DFT results

a freestanding HfO2 membrane with (001) faces and 6 cation layers, derived from the polar oIII polymorph (Pca2_1) (polar axis c, 1×2 cell, with 2 × (OH⁻ added on the positive face and H⁺ added on the negative face), doped with 1 La for Hf and 1 interstitial H per 52 Å² cell, dopants in the outermost cation layer at the polarization's positive face) was studied in r2SCAN+rVV10 (remark: not checked against measurements; includes a lasting rearrangement of the host), where its mean effective coordination number of La equals 5.2, its mean bond length of La equals 2.418 Å, its mean Bader charge of La equals 2.17 e, its shortest distance from La to H equals 3.24 Å and its mean change in the bond vectors far from the dopants equals 0.01 Å.